Calculated properties

HSE06 run on BaSbF5 [Pbcm] finished: theoretical smallest direct gap = 6.25 eV
r²SCAN+rVV10 run on Ag2HgO2 [P21/c], (302) surface finished: ionisation energy = 5.92 eV
r2SCAN run on PdGe2O6 [P-31m], temperature: 300 finished: r2SCAN Boltzmann-transport lattice thermal conductivity κ_l along the best-conducting direction at 300 K = 39.59 W/m·K, directionally averaged lattice thermal conductivity κ_l at 300 K for a monoisotopic composition (Peierls–Boltzmann equation, r2SCAN) = 39.73 W/m·K, four-phonon scattering fraction for heat-carrying modes at 300 K from the Boltzmann transport equation with r2SCAN = 1.7 %, MFP below which phonons contribute 50% of κ_lat at 300 K (r²SCAN, BTE) = 99.5 nm, κ_L along a at 300 K (BTE, r2SCAN) = 36.82 W/m·K, b-axis lattice thermal conductivity at 300 K from the Boltzmann transport equation with r2SCAN = 36.82 W/m·K
a switching path (energies and Berry phases in r²SCAN+U) run on ordered Mg0.4Zn0.6TiO3 [Cc] finished: theoretical polarization switching field = 14.5 MV/cm
r²SCAN+rVV10 run on ordered SnTe0.6Se0.2S0.2 [R3m] finished: volume per atom = 29.2 Å³/atom
r2SCAN run on Mo2FeBa3O9 [P4mm] finished: crystal density = 6.69 g/cm³, energy of cohesion = 5.75 eV/atom, Fermi-level density of states = 0.146 per eV per atom
r²SCAN+rVV10 run on ZnLiKSbP(101) surface [P4/nmm] finished: E_vac − E_F = 2.61 eV
r2SCAN run on Rh3In3Ge4 [Im-3m], (111) surface finished: surface formation energy = 0.94 J/m2
B3LYP run on GeO2 [Pn-3m] finished: heat of formation = -1.35 eV/atom; vs lab value: GeO2 (phase not stated): formation enthalpy = -580 kJ/mol (298 K)
r2SCAN run on CeCaAs2 [R-3m] finished: heat of formation = -1.52 eV/atom
r2SCAN run on Al2PbO4 [P2_1] finished: theoretical smallest direct gap = 4.13 eV
r²SCAN+rVV10 run on (C2H6)(CH4)(HCl)2(PBrF2) [P-1], (010) surface (remark: perhaps lowered by a distortion) finished: surface formation energy = 0.08 J/m2